First-principles data

Within r2SCAN+rVV10, the (001) surface of Al11O15N in P1 (remark: may be polar) is found to have a surface energy of 1.93 J/m^2.
Within DFT-r2SCAN, the (211) surface of Sc4Pt7Ge6 in Im-3m is found to have a surface energy of 1.23 J/m^2.
La6FeTl2(20-1) surface in C2/m (no spin) was studied in DFT-r2SCAN, where its surface energy equals 0.60 J/m^2.
Within DFT-r2SCAN, CrP2O7(001) surface in P21 is found to have a surface energy of 0.72 J/m^2.
Ti3Zn2O(110) surface in P4132 was studied in DFT-r2SCAN, where its surface energy equals 2.05 J/m^2.
The (111) surface of Ni3Ga in Pm-3m was studied in DFT-r2SCAN, where its surface energy equals 1.82 J/m^2.
Within r2SCAN+rVV10, RuSi4P4(101) surface in P1 (remark: may be polar) is found to have a surface energy of 1.68 J/m^2.
Ti6IrGa(211) surface in Pm-3 was studied in DFT-r2SCAN, where its surface energy equals 2.03 J/m^2.
Ag2I3Cl(-111) surface in P-1 was studied in r2SCAN+rVV10, where its surface energy equals 0.20 J/m^2.
MgBeS2(103) surface in I-42d was studied in DFT-r2SCAN, where its surface energy equals 0.75 J/m^2.
Within DFT-r2SCAN, zirconium tin carbide MAX phase(0001) surface in P63/mmc is found to have a surface energy of 1.88 J/m^2.
Within r2SCAN+rVV10, Hg5Te4Se(11-26) surface in R3m is found to have a surface energy of 0.32 J/m^2.
ZrIrZn(130) surface in Cmcm was studied in DFT-r2SCAN, where its surface energy equals 1.69 J/m^2.
Within DFT-r2SCAN, the (13-3) surface of monoclinic Cu2SiS3 in Cc (remark: may be polar) is found to have a surface energy of 0.50 J/m^2.
ScIrO4(11-1) surface in P2/c was studied in DFT-r2SCAN, where its surface energy equals 1.15 J/m^2.
The (10-12) surface of Na2BaMg(PO4)2 in P-3 was studied in DFT-r2SCAN, where its surface energy equals 0.87 J/m^2.
Within DFT-r2SCAN, perovskite sodium magnesium hydride(101) surface is found to have a surface energy of 0.51 J/m^2.
Within DFT-r2SCAN, FeGaGe(011) surface in Fddd is found to have a surface energy of 0.94 J/m^2.
CdI2-type magnesium iodide(01-12) surface was studied in r2SCAN+rVV10, where its surface energy equals 0.22 J/m^2.
The (112) surface of LiFe3Ni12 in P4/mmm was studied in DFT-r2SCAN, where its surface energy equals 2.37 J/m^2.
The (112) surface plane of nickel selenate (NiSeO4) in Cmcm was studied in r2SCAN+U, where its surface energy equals 0.61 J/m^2.
The (0001) surface of CaZn2N2 in P-3m1 was studied in DFT-r2SCAN, where its surface energy equals 0.93 J/m^2.
PbSb2O6-type strontium metaantimonate(0001) surface in P-31m was studied in DFT-r2SCAN (remark: may be polar), where its surface energy equals 2.20 J/m^2.
Within DFT-r2SCAN, the (10-10) surface of Co3Ni in P63/mmc is found to have a surface energy of 2.44 J/m^2.